According to r2SCAN+U shifted to the HSE06 gap, NiMn2P3O12 [No. 5] has a refractive index at 589 nm for light polarized almost perpendicular to the bc plane of 2.02, an index of refraction for b-polarized light (589 nm) of 2.41 and a refractive index (589 nm, 3° from c) of 2.41.

According to r²SCAN, CoNi2Te4 [No. 74] has a 5p orbital population per Te atom (occupied states) of 4.3 and a centroid of the occupied Te 5p PDOS (E_F = 0) of -3.83 eV.

According to r2SCAN+rVV10, Rb2BaCeS4 [Imma] has an average atomic basin volume of rubidium from Bader analysis of 28.7 Å3, an average atomic basin volume of barium from Bader analysis of 27.5 Å3, an average atomic basin volume of cerium from Bader analysis of 19.4 Å3 and an average atomic basin volume of sulfur from Bader analysis of 35.6 Å3.

According to r2SCAN shifted to the HSE06 gap, MgTiSiO5 [P1] has a refractive index at 589 nm for light polarized at 8° to b of 1.90, a refractive index at 589 nm for light polarized almost perpendicular to the bc plane of 1.96 and a refractive index (589 nm, 8° from c) of 2.07.

According to r²SCAN, RhCo2Hf3 [No. 123] has an unscreened Drude plasma energy of 4.38 eV, a smallest eigenvalue of the unscreened plasma frequency tensor of 3.00 eV, a lowest plasmon frequency of 15.71 eV, an absorptance averaged over the solar spectrum in the opaque limit of 48 %, a visible light transmission (VLT) through a 10 nm film of 31 % and a hyperbolic bandwidth of 0.00 eV.

According to r2SCAN+rVV10, C13H9BrN2O2 [No. 4] has an EFG tensor eigenvalue V_zz for Br of 72.7 ×10²¹ V/m², an asymmetry parameter of the electric field gradient at Br of 0.08, a Br quadrupolar coupling magnitude of 543 MHz and a maximum bromine nuclear quadrupole resonance (NQR) frequency of 272 MHz.

According to r²SCAN, In3MgY2 [No. 69] has a ΔE_f of -0.53 eV per atom.

According to r²SCAN, ZnRh2Mg3Y3 [No. 189] has a real dielectric function ε_1(633 nm) of -5.2 and an absorptive part ε_2 of the complex permittivity for 633 nm light of 19.